Calculated properties

Ba2ZrS4 (I4/mmm) / HSE06@PBE / theoretical energy gap 1.63 eV
FeCoPtNi (Pmmm, #47), under uniaxial strain of -0.5% in the [010] direction / GGA-PBEsol / theoretical energy gap 0.00 eV